Calculated properties

## Mo3S4Se2 [Cm]
LDA results
hole mass (harmonic mean over directions): 0.732 m_e

## RbAgC2N2 [R-3]
revPBE results
remark: doubtful
hole mass (harmonic mean over directions): 3.106 m_e

## La4Zr2SiO12 [R-3]
r²SCAN results
remark: doubtful
hole mass (harmonic mean over directions): 2.491 m_e

## Na4SrCaV8O24 [P422]
GGA-PBEsol results
remark: doubtful
hole mass (harmonic mean over directions): 4.000 m_e